formula  symmetry  theory  remark  result
orthorhombic PrMnO3  -  r²SCAN  4f levels left out  net moment without 4f moments 4 μB per formula unit; magnetisation without 4f moments 0.78 T; spin polarisation at Fermi level percent without 4f moments 100
Tb6Dy3Tm2Th  C2/m  r²SCAN  -  net moment without 4f moments 0.00 μB per formula unit